Mo(CO)6* dissociation into Mo(CO)5* and CO* on Mo(110) was studied in rev-vdW-DF2, where its breaking Mo-C bond distance at the TS equals 2.73 Å, its ν‡ (magnitude of the imaginary frequency, fixed slab) equals 48 1/cm, its net Bader charge of the adsorbate at the transition state equals -2.97 e and its ΔE$_{ZPE}$‡ for the forward reaction equals 0.00 eV.
Within r2SCAN-D4//ωB97X-D3(BJ), the gas-phase dissociative ionization e⁻ + APTES → CH3CH2OSi(O)(OCH2CH3)CH2CH2CH2NH2 + C2H5⁺ + 2 e⁻ (parent molecule: (3-aminopropyl)triethoxysilane) (remark: not checked against measurements) is found to have a 0 K thermochemical limit for the reaction of 11.68 eV.
a shorted capacitor of polar (Pca21) Hf0.5Zr0.5O2 (001) on W(110) and under Mo(110) (8 cation planes thick, ordered alloy, bcc W and bcc Mo strained to fit the film, abrupt single-domain model, polarization counted from cubic fluorite) was studied in TASK on r2SCAN+rVV10 geometries (remark: not checked against measurements; sensitive to the k-mesh; such voltages were far off in lab checks, mostly with the wrong sign), where its V$_{bi}$ at D = 0 (top electron barrier minus bottom) equals -0.18 V.
A titanium substitutional on hafnium in ordered Hf$_{0.5}$Zr$_{0.5}$O$_{2}$ (space group No. 7) (polar orthorhombic phase, Hf and Zr in alternate (001) planes, charge +1, spin 1/2, about C1 symmetry, nucleus: Hf with 7 O at 2.09 to 2.24 Å, 2.13 Å from the atom with the most spin) was studied in HSE (remark: hardly checked against measurements for such a metal; a lower, rearranged state exists; the isotropic part lacks core polarization), where its smallest-magnitude principal value of the ¹⁷⁷Hf hyperfine tensor equals -16.4 MHz, its intermediate-magnitude principal value of the ¹⁷⁷Hf hyperfine tensor equals -16.6 MHz and its largest-magnitude principal value of the ¹⁷⁷Hf hyperfine tensor equals -18.0 MHz.
Within optB88-vdW//r2SCAN+rVV10, an inhibitor layer of ethanol (bound by EtOH → C2H5O* + ½ H2) on bare (0001) face of cobalt (A = 1.47 nm² per cell) (remark: r2SCAN+rVV10 missed its lab check on layers' densities and losses) is found to have a saturation coverage, until sites run out or further molecules gain over 0.5 eV less than the first of 5.4 molecules per nm².
A germanium substitutional on silicon in beta-Si$_{3}$N$_{4}$ (overall spin moment 0 μB when the defect charge is 0, 1 μB when it is -1) was studied in DD-r2SCAN (remark: one charge is never the lowest (negative U)), where its mass-weighted atomic displacement between the relaxed 0 and -1 charge states equals 2.58 amu^½ Å and its ΔR$_{max}$ between charge states 0 and -1 equals 0.25 Å.
Within HSE06 ΔSCF on r2SCAN+rVV10 geometries, a surface Si atom (bonded to 3 Si, and to C of the adsorbate; 0.3 Å below the adsorbate-free surface's top heavy atom) beside reacted BMe3 (split into C2H6B (on Si) and CH3 (on Si)) on bare Si(100) p(2×2) surface with tilted dimers (θ = 0.85 nm⁻²) (remark: its lab check passed, but had no case like this; other products may be lower) is found to have a Si 2p3/2 binding energy (referenced to the vacuum level of the adsorbate-free surface, calibrated to one measured line) of 104.39 eV and a Si 2p3/2 relative binding energy (substrate line set to zero) of 0.10 eV.
Within r²SCAN, a Zn atom (bonded to 4 O; 3.34 Å from the defect) at an O vacancy (charge +2; the missing O was bonded to 1 In, 1 Ga and 1 Zn; nearest metals Zn at 2.0 Å, In at 2.3 Å, Ga at 2.9 Å, Zn at 3.2 Å and Ga at 3.3 Å) in amorphous InGaZnO$_{4}$ with a low mass density of 4.75 g cm⁻³ (remark: such values missed their lab check; a learned potential made the glass) is found to have a ⁶⁷Zn quadrupole coupling constant (C_Q) of 23.5 MHz and a quadrupolar asymmetry of 0.64.
Within PBE0-D3(BJ)/SMD//B3LYP-D4 with no outer waters, the aqueous conversion of [RuF2(OH)4]²⁻ (octahedral, triplet) to [RuF2(OH)4]²⁻ (octahedral, singlet) (remark: not checked against measurements) is found to have a change in standard Gibbs free energy at 25 °C of 76.4 kJ/mol.
Within PBE0-D3(BJ)//ωB97X-D3(BJ), an intermediate of the gas-phase ligand exchange Cu(P(CH3)3)(acac) + AlH3 → CuH(P(CH3)3) + AlH2(acac) (singlet, with both the old and the new bonds; acac: acetylacetonate) (remark: not checked against measurements) is found to have an enthalpy relative to the separated reactants at 298 K of -166.3 kJ/mol.
Within r2SCAN+rVV10, an anatase cell of 8 TiO$_{2}$ units with 2 of its titanium atoms replaced by germanium (SG C2/m, 1 SQS cell, unstressed) (remark: not checked against measurements) is found to have a fraction of O character at the top of the valence band of 0.97 and a Ti character of the CBM of 0.98.
the decomposition of chemisorbed or physisorbed CoCl$_{2}$ to surface-bound CoCl and Cl on Co/Si-terminated CoSi$_{2}$(110) was studied in optB88-vdW//rev-vdW-DF2 (remark: the same calculation in rev-vdW-DF2 missed its lab check; it probably has a faster way to split), where its activation energy from the adsorbed reactant equals 0.36 eV and its transition-state energy referenced to the vapour-phase reactant equals -3.04 eV.